DFT results

According to DFT-r2SCAN, triclinic Na₃BiSb₂Se₆(101̄) surface (P1̄) has a γ_surf of 0.3 J/m2.

According to r²SCAN+rVV10, the (0001) surface of SnSb2Te4 (R-3m) has a γ_surf of 0.2 J/m2.

According to DFT-PBEsol, the (211) surface of MgPdAs (F-43m) has a γ_surf of 1.0 J/m2.

At the DFT-r2SCAN level, monoclinic Sr₂CdIrO₆(101̄) surface (P2₁/c) shows a γ_surf of 1.1 J/m2.

At the r²SCAN+U level, tetragonal CaMn₄O₅(121) surface (I4̄) (remark: may be polar) shows a γ_surf of 1.3 J/m2.

According to r²SCAN+rVV10, the (11-20) surface of TlNdO3 (R-3) (remark: perhaps lowered by a distortion) has a γ_surf of 1.0 J/m2.

At the DFT-r2SCAN level, the (0001) surface of PbGe5O12 (P-31m) shows a γ_surf of 1.2 J/m2.

At the DFT-r2SCAN level, the (101) surface of InGa2SnO6 (Pnnm) shows a γ_surf of 0.3 J/m2.

At the DFT-r2SCAN level, the (221) surface of DyAlB4 (Cmmm) shows a γ_surf of 2.0 J/m2.

According to DFT-r2SCAN, rhombohedral SnBiPSe(0001) surface (R3m) has a γ_surf of 0.3 J/m2.

At the DFT-r2SCAN level, tetragonal Mo₄RuSi₃(001) surface (I4/mcm) shows a γ_surf of 2.3 J/m2.

At the DFT-PBEsol level, cubic IrBe₂Al(111) surface (Fm3̄m) shows a γ_surf of 1.4 J/m2.

According to DFT-r2SCAN, O3-NaTiO₂(0001) surface (R3̄m) has a γ_surf of 0.9 J/m2.

At the DFT-r2SCAN level, tetragonal WOs₂Al₃Ge₂(001) surface (P4/mmm) shows a γ_surf of 1.7 J/m2.

According to DFT-r2SCAN, tetragonal PdPt₃S₄(120) surface (P4₂/m) has a γ_surf of 1.0 J/m2.

At the DFT-r2SCAN level, orthorhombic Na₇Ca₂Pd(131) surface (Cmcm) shows a γ_surf of 0.3 J/m2.

At the DFT-r2SCAN level, monoclinic Cs₂Hf₃Ge₃WO₁₆(201̄) surface (Cm) shows a γ_surf of 0.8 J/m2.

According to DFT-r2SCAN, orthorhombic OsGeSi(110) surface (Cmce) has a γ_surf of 1.3 J/m2.

At the DFT-r2SCAN level, rhombohedral Cd₆InSb₄I₃(213̄4) surface (R3) shows a γ_surf of 0.3 J/m2.

According to DFT-r2SCAN, the (110) surface of HfTiO (Cmmm) has a γ_surf of 1.8 J/m2.

At the r²SCAN+rVV10 level, the (11-1) surface of SOF2 (P21/c) shows a γ_surf of 0.1 J/m2.

At the DFT-r2SCAN level, rhombohedral V₂CH(101̄7) surface (R3̄m) shows a γ_surf of 2.4 J/m2.

According to DFT-r2SCAN, trigonal InGaTeO₆(112̄2) surface (P312) has a γ_surf of 1.4 J/m2.

At the DFT-r2SCAN level, tetragonal ZrNb₉(110) surface (P4/m) shows a γ_surf of 2.2 J/m2.